Calculated properties

Q: What does HSE give for the (Ge_Al–Ga_Al) defect complex in aluminum nitride (charge 0, spin 1/2, about Cs symmetry, nucleus: N with 3 Al at 1.86 to 1.90 Å and 1 Ge at 1.97 Å, 1.97 Å from the atom with the most spin, mean of 2 alike) (remark: this charge is never the stable one)?
A: The isotropic part of the nitrogen-14 hyperfine tensor is 79.1 MHz, the ¹⁴N anisotropic hyperfine constant b (A∥ = a + 2b) is 6.29 MHz, the e²Qq/h (¹⁴N) is 1.44 MHz, the ηQ is 0.13, the net unpaired spin inside the atomic Voronoi polyhedron is 0.146 electrons and the local s-channel spin population (PAW-sphere projection) is 0.026 electrons.